First-principles data

- Gd2B5 (P21/c): r²SCAN formation energy -0.6 eV/atom
- (NH4)2Co[B6O7(OH)6]2·4H2O (P-1, #2): r²SCAN+U+rVV10 formation energy -1.7 eV/atom
- Ca2PdZn7 (P-4m2, #115): r²SCAN formation energy -0.3 eV/atom
- Cu3As (Pmmn, #59): r²SCAN formation energy 0.1 eV/atom; vs measured: Cu3As (phase not stated): formation enthalpy -11.715 kJ/mol, or -0.030354 eV/atom (298.15 K)